First-principles data

DFT-r2SCAN gives Ca3Ir8B6 (space group No. 69) a plasma frequency ω_p of 3.09 eV, an rms Fermi velocity ⟨v_F²⟩^(1/2) of 5.13 ×10⁵ m/s, an electrical resistivity times electron MFP of 27.4 ×10⁻¹⁶ Ω m², a lowest plasma frequency ω_p of 2.75 eV, a maximum plasma energy ħω_p of 3.43 eV and a ρλ product along the best axis of 22.5 ×10⁻¹⁶ Ω m².
DFT-r2SCAN predicts that La2Mg4IrAg (space group Amm2) has a plasma frequency ω_p of 2.83 eV, an rms Fermi velocity ⟨v_F²⟩^(1/2) of 3.83 ×10⁵ m/s, an electrical resistivity times electron MFP of 25.7 ×10⁻¹⁶ Ω m², a lowest plasma frequency ω_p of 1.74 eV, a maximum plasma energy ħω_p of 3.93 eV and a ρλ product along the best axis of 14.1 ×10⁻¹⁶ Ω m².
DFT-r2SCAN predicts that Y4Rh2Zn (space group P4/mmm) has a plasma frequency ω_p of 3.99 eV, an rms Fermi velocity ⟨v_F²⟩^(1/2) of 4.13 ×10⁵ m/s, an electrical resistivity times electron MFP of 14.0 ×10⁻¹⁶ Ω m², a lowest plasma frequency ω_p of 3.75 eV, a maximum plasma energy ħω_p of 4.43 eV and a ρλ product along the best axis of 12.2 ×10⁻¹⁶ Ω m².
DFT-r2SCAN predicts that Zr5Ru4Rh (space group P4/mmm) has a plasma frequency ω_p of 4.00 eV, an rms Fermi velocity ⟨v_F²⟩^(1/2) of 5.27 ×10⁵ m/s, an electrical resistivity times electron MFP of 17.6 ×10⁻¹⁶ Ω m², a lowest plasma frequency ω_p of 3.71 eV, a maximum plasma energy ħω_p of 4.13 eV and a ρλ product along the best axis of 16.3 ×10⁻¹⁶ Ω m².
DFT-r2SCAN gives HfPTe (space group No. 71) a plasma frequency ω_p of 1.06 eV, an rms Fermi velocity ⟨v_F²⟩^(1/2) of 3.89 ×10⁵ m/s, an electrical resistivity times electron MFP of 177 ×10⁻¹⁶ Ω m², a lowest plasma frequency ω_p of 0.94 eV, a maximum plasma energy ħω_p of 1.21 eV and a ρλ product along the best axis of 151 ×10⁻¹⁶ Ω m².
DFT-r2SCAN predicts that La2PdPt3Ga2 (space group P3m1) has a plasma frequency ω_p of 4.62 eV, an rms Fermi velocity ⟨v_F²⟩^(1/2) of 6.22 ×10⁵ m/s, an electrical resistivity times electron MFP of 15.4 ×10⁻¹⁶ Ω m², a lowest plasma frequency ω_p of 3.70 eV, a maximum plasma energy ħω_p of 5.02 eV and a ρλ product along the best axis of 13.3 ×10⁻¹⁶ Ω m².
DFT-r2SCAN predicts that V2Ni5Ru (space group Pbam) has a plasma frequency ω_p of 2.45 eV, an rms Fermi velocity ⟨v_F²⟩^(1/2) of 2.70 ×10⁵ m/s, an electrical resistivity times electron MFP of 27.9 ×10⁻¹⁶ Ω m², a lowest plasma frequency ω_p of 2.32 eV, a maximum plasma energy ħω_p of 2.53 eV and a ρλ product along the best axis of 27.1 ×10⁻¹⁶ Ω m².
DFT-r2SCAN predicts that NiAu3Zn (space group No. 63) has a plasma frequency ω_p of 6.48 eV, an rms Fermi velocity ⟨v_F²⟩^(1/2) of 7.47 ×10⁵ m/s, an electrical resistivity times electron MFP of 9.35 ×10⁻¹⁶ Ω m², a lowest plasma frequency ω_p of 5.83 eV, a maximum plasma energy ħω_p of 6.86 eV and a ρλ product along the best axis of 8.77 ×10⁻¹⁶ Ω m².
DFT-r2SCAN gives MgNi6Al3 (space group No. 11) a plasma frequency ω_p of 3.53 eV, an rms Fermi velocity ⟨v_F²⟩^(1/2) of 3.27 ×10⁵ m/s, an electrical resistivity times electron MFP of 14.4 ×10⁻¹⁶ Ω m², a lowest plasma frequency ω_p of 2.58 eV, a maximum plasma energy ħω_p of 4.13 eV and a ρλ product along the best axis of 11.5 ×10⁻¹⁶ Ω m².
DFT-r2SCAN predicts that HfAl7 (space group No. 225) has a plasma frequency ω_p of 6.55 eV, an rms Fermi velocity ⟨v_F²⟩^(1/2) of 7.78 ×10⁵ m/s and an electrical resistivity times electron MFP of 9.65 ×10⁻¹⁶ Ω m².
r2SCAN+rVV10 predicts that Ag2MgAlSe4 (space group I-4) has a plasma frequency ω_p of 1.64 eV, an rms Fermi velocity ⟨v_F²⟩^(1/2) of 1.65 ×10⁵ m/s, an electrical resistivity times electron MFP of 34.0 ×10⁻¹⁶ Ω m², a lowest plasma frequency ω_p of 1.56 eV, a maximum plasma energy ħω_p of 1.68 eV and a ρλ product along the best axis of 30.4 ×10⁻¹⁶ Ω m².
DFT-r2SCAN gives Pd2Bi (space group Cmc21) a plasma frequency ω_p of 2.95 eV, an rms Fermi velocity ⟨v_F²⟩^(1/2) of 4.77 ×10⁵ m/s, an electrical resistivity times electron MFP of 28.7 ×10⁻¹⁶ Ω m², a lowest plasma frequency ω_p of 2.90 eV, a maximum plasma energy ħω_p of 3.01 eV and a ρλ product along the best axis of 27.3 ×10⁻¹⁶ Ω m².
DFT-r2SCAN gives LaNiRhAs2 (space group No. 129) a plasma frequency ω_p of 2.51 eV, an rms Fermi velocity ⟨v_F²⟩^(1/2) of 4.10 ×10⁵ m/s, an electrical resistivity times electron MFP of 37.3 ×10⁻¹⁶ Ω m², a lowest plasma frequency ω_p of 2.40 eV, a maximum plasma energy ħω_p of 2.56 eV and a ρλ product along the best axis of 33.7 ×10⁻¹⁶ Ω m².
DFT-r2SCAN predicts that Y2Pt3AuGa4 (space group P-4m2) has a plasma frequency ω_p of 4.88 eV, an rms Fermi velocity ⟨v_F²⟩^(1/2) of 5.93 ×10⁵ m/s, an electrical resistivity times electron MFP of 12.9 ×10⁻¹⁶ Ω m², a lowest plasma frequency ω_p of 2.85 eV, a maximum plasma energy ħω_p of 5.63 eV and a ρλ product along the best axis of 9.78 ×10⁻¹⁶ Ω m².
DFT-r2SCAN predicts that La2Pt9Ga (space group Cmmm) has a plasma frequency ω_p of 3.52 eV, an rms Fermi velocity ⟨v_F²⟩^(1/2) of 4.23 ×10⁵ m/s, an electrical resistivity times electron MFP of 17.8 ×10⁻¹⁶ Ω m², a lowest plasma frequency ω_p of 3.27 eV, a maximum plasma energy ħω_p of 3.72 eV and a ρλ product along the best axis of 16.2 ×10⁻¹⁶ Ω m².
DFT-r2SCAN gives GaSn (space group No. 221) a plasma frequency ω_p of 11.45 eV, an rms Fermi velocity ⟨v_F²⟩^(1/2) of 15.6 ×10⁵ m/s and an electrical resistivity times electron MFP of 6.04 ×10⁻¹⁶ Ω m².